We ran DFT (r2SCAN) on Li4CrU3S8 in C2/m and found that its abs(m_spin) on Cr (SOC) is 3.53 μB, its abs(m_spin) on U (SOC) is 2.17 μB and its net spin moment with SOC is 11.66 μB per formula unit.